DFT results

LAK ΔSCF on r²SCAN geometries run on amorphous In-Ga-Zn oxide (In:Ga:Zn = 2:1:3), O atom (neighbours Zn at 2.10 Å (which has 5 O), In at 2.19 Å (5 O), In at 2.21 Å (5 O), In at 2.48 Å (6 O), In at 2.53 Å (6 O)), defect-free, quenched sample 7 (remark: not checked against measurements; a learned potential made the glass) finished: O 1s XPS binding energy shift vs. the mean over O atoms in the defect-free film = -0.09 eV
r²SCAN ΔSCF on r²SCAN+rVV10 geometries run on hydroxylated hexagonal La₂O₃(0001) (10.0 OH/nm²), O atom (in CHO2; bonded to C, and to La of the surface; accepting an H bond from O) of the adsorbed product of the step OH* + HCOOH → O2CH* + H2O, θ = 0.83 nm⁻² (remark: its lab check passed, but had no case like this; one of several forms of this termination; the surface is metastable, as it has a lower form; the substrate's O line converged slowly; the product may have lower forms; a little less sure, as it converged slowly) finished: oxygen 1s core-electron binding energy shift (ΔCEBE) from the same level in the substrate = 3.82 eV, core-hole screening contribution to the O 1s BE shift relative to the substrate signal = 1.60 eV
PBEsol ΔSCF on HSE06 geometries run on SiO₂ layer on the 4H-SiC(11̄00) surface, O atom (bonded to 3 Si at 1.75 to 1.80 Å; 4.4 Å from the defect's centre; 2.8 Å into the amorphous SiO2 from the interface) at an O vacancy (charge +2; 5.4 Å into the amorphous SiO2 from the interface) in a stack (remark: atoms' shifts narrowly missed their lab check; one small model of the interface) finished: O 1s binding energy shift relative to the average inside the defect-free amorphous SiO₂ = 2.75 eV, oxygen 1s chemical shift excluding final-state screening, referred to the average photoemission line inside the amorphous SiO₂ film without the defect = 3.24 eV, final-state term in ΔE_B(O 1s), taking the interior mean of the defect-free amorphous SiO₂ as zero = -0.49 eV
PBEsol ΔSCF on r²SCAN geometries run on Pt(111)/a-Al₂O₃/Pt(111), O atom (bonded to 3 Al at 1.78 to 1.84 Å; 4.8 Å into the amorphous Al2O3 from the electrode's outer plane) in a stack (remark: atoms' shifts narrowly missed their lab check; one small model of the interface; the shift's zero is unsure by a few tenths of an eV) finished: ΔE_B(O 1s) relative to the a-Al₂O₃ average taken 3–5.5 Å from the metal electrode = 0.20 eV, O 1s core-level shift in the initial-state approximation with respect to the mean line in the amorphous Al₂O₃ between 3 and 5.5 Å from the metal = 0.05 eV, final-state contribution to the O 1s core-level shift relative to the mean line in amorphous Al₂O₃ 3 to 5.5 Å from the metal = 0.15 eV
HSE06 ΔSCF run on Si₃N₄ capped with SiO₂, added O atom (bonded to 2 Si at 1.61 to 1.79 Å with an angle of 148°; 2.6 Å into the amorphous Si3N4 from the interface) at interstitial O (charge -2; 2.6 Å into the amorphous Si3N4 from the interface) in a stack (remark: atoms' shifts narrowly missed their lab check; one small model of the interface; includes this model's interface dipole) finished: O 1s binding energy shift relative to the average inside the defect-free amorphous SiO₂ = -2.75 eV
PBEsol ΔSCF on r²SCAN+rVV10 geometries run on Si(100)-(2×1) with every dimer capped by one NH₂ and one H, the NH₂ groups aligned on one side of the row, O atom (in CO2; bonded to C) of reacted CO2 (inserted into a surface Si-Si bond), θ = 0.85 nm⁻² (remark: not checked against measurements; other products may be lower; less sure, as electrons probably drifted into a level that the hole pulls down) finished: chemical shift ΔE_b of the oxygen 1s binding energy relative to oxygen bonded to carbon in CO₂ vapour = -6.14 eV
LAK ΔSCF on r²SCAN geometries run on non-crystalline In–Ga–Zn oxide with [In]:[Ga]:[Zn] = 1:1:4, O atom (neighbours Ga at 1.83 Å (which has 4 O), Zn at 1.92 Å (4 O), In at 2.09 Å (6 O)), sample 6, generated by quenching, no defect introduced (remark: not checked against measurements; a learned potential made the glass) finished: O 1s XPS binding energy shift vs. the mean over O atoms in the defect-free film = 0.42 eV
PBEsol ΔSCF on r²SCAN geometries run on diamond-cubic Ge, Ga on a lattice site complexed with the O interstitial, at the measured lattice, charge -1, atom: O with 2 Ge at 1.79 to 1.81 Å, part of the defect (remark: such values missed their lab check; one k-point can split like atoms by about 0.3 eV) finished: O 1s binding energy minus that of interstitial oxygen in charge state 0 = -0.28 eV
r²SCAN ΔSCF on r²SCAN+rVV10 geometries run on hydroxylated m-HfO₂(1̄11) with 2.3 terminal OH, 2.3 bridging OH and 2.3 H₂O per nm², O atom (bonded to Ru; one of 2 alike) of intact adsorbed RuO4, θ = 0.76 nm⁻² (remark: not checked against measurements; a bond of the surface opens; less sure, as electrons probably drifted into a level that the hole pulls down) finished: chemical shift ΔE_b of the oxygen 1s binding energy relative to oxygen bonded to ruthenium in RuO₄ vapour = -3.31 eV, final-state contribution to the O 1s core-level shift relative to O bonded to Ru in gas-phase RuO₄ = -2.47 eV
HSE06 ΔSCF on r²SCAN+rVV10 geometries run on α-cristobalite SiO2(101) with 4.9 single silanols per nm², O atom (in Cl2HOV; bonded to H and V; accepting an H bond from O) of the adsorbed product of the step O-VCl3* + H2O + H2O → O-VCl2(OH)* + HCl + H2O (earlier: VCl4 binds at O-H and loses Cl as HCl), coverage 0.61 per nm² (remark: not checked against measurements; the product may have lower forms) finished: O 1s BE shift from O with 2 bonded H neighbors in H₂O vapor = -1.97 eV
LAK ΔSCF on r²SCAN geometries run on a-SiO₂ between two W(110) contacts (1.8 extra O/nm²), O atom (bonded to 1 Si at 1.58 Å and 1 Al at 1.74 Å with an angle of 142°; bonded to the added Al; 3.6 Å into the amorphous SiO2 from the electrode's outer plane) at Al on Si's site (3.0 Å into the amorphous SiO2 from the electrode's outer plane) in a stack (remark: atoms' shifts narrowly missed their lab check; one small model of the interface; the stack has a lower, rebuilt form; includes a wider rearrangement of the stack) finished: O 1s chemical shift relative to the same atom in the absence of the defect = -1.10 eV
r²SCAN ΔSCF on r²SCAN+rVV10 geometries run on Ru(0001) surface with a monolayer of hydrogen adsorbed at fcc hollow sites, O atom (in a molecule with no bond to the surface; bonded to C and Hf; O-C 1.39 Å, O-Hf 1.93 Å; one of 3 alike) of intact adsorbed Hf(OMe)4, θ = 0.99 nm⁻² (remark: not checked against measurements; the hole is probably overscreened in this small cell) finished: core-level O 1s binding-energy shift (relative to O bonded to C and Hf in gaseous Hf(OMe)4, after adding the adsorbate-free surface's work function) = -0.84 eV, final-state (screening) part of the O 1s shift (relative to O bonded to C and Hf in gaseous Hf(OMe)4, after adding the adsorbate-free surface's work function) = -1.56 eV
r²SCAN ΔSCF run on amorphous oxide of In and Ga in the atomic ratio 1:1, O atom (of a hydroxyl; neighbours In at 2.18 Å (which has 5 O), In at 2.18 Å (6 O), In at 2.39 Å (6 O); H at 0.976 Å; 0.98 Å from the defect) at interstitial H (charge +1; as a hydroxyl; nearest metals In at 2.5 Å, In at 2.6 Å, In at 2.7 Å, Ga at 2.8 Å and Ga at 2.8 Å) (remark: a learned potential made the glass; includes a lasting rearrangement of the glass; without the cell's charged background, about 0.2 eV higher per unit of positive charge) finished: O 1s XPS binding energy shift vs. the mean over O atoms in the defect-free film = 1.68 eV
r²SCAN ΔSCF run on non-crystalline In–Ga–Zn oxide with [In]:[Ga]:[Zn] = 3:1:1, O atom (of a hydroxyl; neighbours In at 2.17 Å (which has 6 O), In at 2.18 Å (6 O); H at 0.979 Å; 0.98 Å from the defect) at interstitial H (charge -1; as a hydroxyl; nearest metals Ga at 2.6 Å, Ga at 2.7 Å, In at 2.7 Å, In at 2.8 Å and In at 3.2 Å) (remark: a learned potential made the glass; metals trap two of the electrons, and in HSE06 such forms are almost never as stable as charge +1; without the cell's charged background, about 0.2 eV higher per unit of positive charge) finished: O 1s XPS binding energy shift vs. the mean over O atoms in the defect-free film = 0.32 eV
LAK ΔSCF on r²SCAN geometries run on amorphous oxide of In and Ga in the atomic ratio 1:2, O atom (neighbours Ga at 1.82 Å (which has 4 O), Ga at 1.87 Å (4 O), In at 2.14 Å (5 O)), sample 7, generated by quenching, no defect introduced (remark: not checked against measurements; a learned potential made the glass) finished: O 1s XPS binding energy shift vs. the mean over O atoms in the defect-free film = -0.04 eV
r²SCAN ΔSCF on HSE06 geometries run on bilayer of a-Al₂O₃ on top of a-InGaZnO₄, O atom (bonded to 4 Al at 1.75 to 2.23 Å; 2.5 Å from the defect's centre; 3.3 Å into the amorphous Al2O3 from the interface) at interstitial O (charge -2; 1.8 Å into the amorphous Al2O3 from the interface) in a stack (remark: atoms' shifts narrowly missed their lab check; one small model of the interface; includes a wider rearrangement of the stack; atoms move off their sites) finished: O 1s binding energy shift relative to the average inside the defect-free amorphous Al₂O₃ = -0.53 eV